{"compound": "fluorinated α-Al2O3(0001), with 15.3 bridging F per nm², then modified (O replaced by 2 F: 0.7 per nm²)", "system": "recoil ejection of AlF from the surface, outward-normal kick to the whole AlF group incl. shared ligands, 2 Al-O, 3 Al-F and 1 F-Al bonds to the surface, Al 3.50 Å below the highest atom, 1.37 nm² cell, 0 K", "method": "r2SCAN", "mean Bader charge of the Al bonded to it (before the kick) [e]": 2.52, "mean Bader charge of the F bonded to it (before the kick) [e]": -0.88, "mean Bader charge of the O bonded to it (before the kick) [e]": -1.66}